Computed values

| crystal | symmetry | theory | rigidity modulus [GPa] | Young modulus [GPa] | ν | mass per unit volume [g/cc] | K [GPa] | A$_U$ |
|---|---|---|---|---|---|---|---|---|
| V2O3(SeO4)2 | C2/c | r²SCAN | 27.0 | 65.0 | 0.20 | 3.70 | 30.2 | 1.5 |
| Sn$_5$Y$_8$Sb | I$\bar{4}$ | r²SCAN | 36.1 | 91.4 | 0.26 | 5.92 | 64.5 | 0.24 |
| IrWNb$_6$ | Amm2 | r²SCAN | 78.0 | 209 | 0.34 | 11.4 | 219 | 0.45 |
| LiPr$_2$C$_2$N$_4$F$_3$ | C2/c | r²SCAN | 42.1 | 111 | 0.32 | 4.78 | 97.7 | 0.69 |